Computed values

Calculations on the dissociation of cyclo[CH2CH2CHCHCH]* into CpH* and H* on the Mo(111) surface with harmonic transition-state theory on r2SCAN+rVV10//rev-vdW-DF2 (remark: the same calculation in rev-vdW-DF2 missed its lab check on barriers) yield a 200 °C forward rate constant, log10(k/s⁻¹) of 11.7, a 300 °C forward rate constant, log10(k/s⁻¹) of 12.0, a 400 °C forward rate constant, log10(k/s⁻¹) of 12.2 and a lg(k_rev/s⁻¹) at 300 °C, site-normalised, unit coverages of 7.7.
Calculations on cyclo[C(CHCH2)CCCHCH]* → cyclo[C(CHCH)CCCHCH]* + H* on Ru(10-15) with harmonic transition-state theory on r2SCAN+rVV10//rev-vdW-DF2 (remark: the same calculation in rev-vdW-DF2 missed its lab check on barriers) yield a 200 °C forward rate constant, log10(k/s⁻¹) of 8.2, a 300 °C forward rate constant, log10(k/s⁻¹) of 9.0, a 400 °C forward rate constant, log10(k/s⁻¹) of 9.5 and a lg(k_rev/s⁻¹) at 300 °C, site-normalised, unit coverages of 5.2.